We ran a collision-limit estimate on PBE0-D3(BJ) on the gas-phase reaction BCl2(iPr-amd) → BCl2 + iPr-amd (iPr-amd: N,N'-diisopropylacetamidinato) (remark: not checked against measurements) and found that its upper-bound log10 k(p→∞) at 200 °C, with k in s⁻¹ is -36.5, its upper-bound log10 k(p→∞) at 300 °C, with k in s⁻¹ is -26.5 and its upper-bound log10 k(p→∞) at 400 °C, with k in s⁻¹ is -19.5.
We ran a collision-limit estimate on PBE0-D3(BJ) on the gas-phase reaction V(NtBu)(OH)3 → V(NtBu)(OH)2 + OH (remark: not checked against measurements) and found that its upper-bound log10 k(p→∞) at 200 °C, with k in s⁻¹ is -22.4, its upper-bound log10 k(p→∞) at 300 °C, with k in s⁻¹ is -15.1 and its upper-bound log10 k(p→∞) at 400 °C, with k in s⁻¹ is -10.0.
When the gas-phase reaction Si(NMe2)2 → Si(NMe2) + NMe2 is calculated with a collision-limit estimate on r2SCAN-D4//PBE0-D3(BJ) (remark: not checked against measurements), the upper-bound log10 k(p→∞) at 200 °C, with k in s⁻¹ is -15.5, the upper-bound log10 k(p→∞) at 300 °C, with k in s⁻¹ is -9.4 and the upper-bound log10 k(p→∞) at 400 °C, with k in s⁻¹ is -5.2.
We ran a collision-limit estimate on CCSD(T)//PBE0-D3(BJ) on the gas-phase reaction SbH2(NEtMe) → SbH2 + NEtMe (remark: not checked against measurements) and found that its upper-bound log10 k(p→∞) at 200 °C, with k in s⁻¹ is -3.8, its upper-bound log10 k(p→∞) at 300 °C, with k in s⁻¹ is 0.1 and its upper-bound log10 k(p→∞) at 400 °C, with k in s⁻¹ is 2.8.
When the gas-phase reaction GeF → Ge + F is calculated with a collision-limit estimate on CCSD(T)//PBE0-D3(BJ) (remark: not checked against measurements), the upper-bound log10 k(p→∞) at 200 °C, with k in s⁻¹ is -40.0, the upper-bound log10 k(p→∞) at 300 °C, with k in s⁻¹ is -30.4 and the upper-bound log10 k(p→∞) at 400 °C, with k in s⁻¹ is -23.7.
When the gas-phase reaction Mg(acac)2(NH3) → Mg(acac)2 + NH3 (acac: acetylacetonato) is calculated with a collision-limit estimate on ωB97M(2)//PBE0-D3(BJ) (remark: not checked against measurements), the upper-bound log10 k(p→∞) at 200 °C, with k in s⁻¹ is 10.2, the upper-bound log10 k(p→∞) at 300 °C, with k in s⁻¹ is 11.2 and the upper-bound log10 k(p→∞) at 400 °C, with k in s⁻¹ is 11.9.
We ran a collision-limit estimate on CCSD(T)//PBE0-D3(BJ) on the gas-phase reaction Cr(CO)6 → Cr(CO)5 + CO (remark: not checked against measurements) and found that its upper-bound log10 k(p→∞) at 200 °C, with k in s⁻¹ is -0.6, its upper-bound log10 k(p→∞) at 300 °C, with k in s⁻¹ is 2.8 and its upper-bound log10 k(p→∞) at 400 °C, with k in s⁻¹ is 5.2.
We ran a collision-limit estimate on r2SCAN-D4//PBE0-D3(BJ) on the gas-phase reaction ZrF4(OH2) → ZrF4 + H2O (remark: not checked against measurements) and found that its upper-bound log10 k(p→∞) at 200 °C, with k in s⁻¹ is 8.6, its upper-bound log10 k(p→∞) at 300 °C, with k in s⁻¹ is 9.8 and its upper-bound log10 k(p→∞) at 400 °C, with k in s⁻¹ is 10.7.
When the gas-phase reaction HfF(NMe2)3 → Hf(NMe2)3 + F is calculated with a collision-limit estimate on ωB97M-V//PBE0-D3(BJ) (remark: not checked against measurements), the upper-bound log10 k(p→∞) at 200 °C, with k in s⁻¹ is -58.5, the upper-bound log10 k(p→∞) at 300 °C, with k in s⁻¹ is -45.3 and the upper-bound log10 k(p→∞) at 400 °C, with k in s⁻¹ is -36.0.
When the gas-phase reaction InH3(NH3) → InH3 + NH3 is calculated with a collision-limit estimate on ωB97M-V//PBE0-D3(BJ) (remark: not checked against measurements), the upper-bound log10 k(p→∞) at 200 °C, with k in s⁻¹ is 8.4, the upper-bound log10 k(p→∞) at 300 °C, with k in s⁻¹ is 9.7 and the upper-bound log10 k(p→∞) at 400 °C, with k in s⁻¹ is 10.6.
When the gas-phase reaction Cu(nacnac)(N2) → Cu(nacnac) + N2 (nacnac: N,N'-dimethyl-2,4-pentanediiminato) is calculated with a collision-limit estimate on CCSD(T)//PBE0-D3(BJ) (remark: not checked against measurements), the upper-bound log10 k(p→∞) at 200 °C, with k in s⁻¹ is 12.0 and the upper-bound log10 k(p→∞) at 300 °C, with k in s⁻¹ is 12.9.
We ran a collision-limit estimate on PBE0-D3(BJ) on the gas-phase reaction MnCp(CO)2(NMe3) → MnCp(CO)2 + NMe3 (remark: not checked against measurements; a ground state's spin is unsure; at the collision or kT/h limit) and found that its upper-bound log10 k(p→∞) at 400 °C, with k in s⁻¹ is 13.1.